Calculated properties

crystal & space group & theory & harmonic mean of the directional hole effective masses [m0] & ΔE_mix vs. R-3m YInSe2 and R-3m LaInSe2 [meV per atom] \\
\hline
LaY2In3Se6 & C2/m & optPBE-vdW & 0.264 & 3.628 \\